{"compound": "BiAsS3", "space_group": "#62", "method": "HSE06", "computed bandgap [eV]": 1.5}
{"compound": "CaPdBi", "space_group": "#62", "method": "r2SCAN", "computed bandgap [eV]": 0.0}
{"compound": "Mg2InBi", "space_group": "#59", "system": "(001) slab, 10.5 Å thick", "method": "SOGGA", "computed bandgap [eV]": 0.0}
{"compound": "TaRh3", "system": "(111) film, around 11 Å in thickness", "method": "HSE06", "computed bandgap [eV]": 0.0}
{"compound": "palmierite-type Ba3Nb2O8", "space_group": "R-3m", "method": "sX-LDA", "computed bandgap [eV]": 5.7}
{"compound": "Ta2Ge", "space_group": "#62", "system": "(100) slab, 13.6 Å thick", "method": "HSE06", "computed bandgap [eV]": 0.0, "experiment": "bulk Ta2Ge (phase not stated): band gap = 0 eV (a metal, no gap)"}
{"compound": "PbPtF6", "space_group": "#166", "method": "r²SCAN-L", "computed bandgap [eV]": 2.2}
{"compound": "ordered Hf0.75Ti0.25S1.25Se0.75", "space_group": "#8", "method": "mBEEF", "computed bandgap [eV]": 0.8}
{"compound": "La2Rh2Bi", "space_group": "#127", "method": "HSE06", "computed bandgap [eV]": 0.0}
{"compound": "Mn3Ga4", "space_group": "#166", "method": "HISS", "computed bandgap [eV]": 0.0}
{"compound": "MnAl", "space_group": "#51", "system": "(100) slab, 14.9 Å thick", "method": "HSE06", "computed bandgap [eV]": 0.0}
{"compound": "Sc2AsSe", "system": "(11-20) film, around 10 Å thick, {110} surface in the parent cubic setting, substitutional Bi on the outermost Sc sites", "method": "PBEsol", "computed bandgap [eV]": 0.0}